DFT results

ωB97X-D3(BJ) predicts that the activated complex through which WO2Cl2 and GeH4 exchange ligands in the gas phase to form WH(O)2Cl and GeH3Cl (on the singlet potential energy surface) has a forming Ge–Cl bond length of 2.50 Å and a Mayer bond order (MBO) of the Ge–Cl bond being formed of 0.49.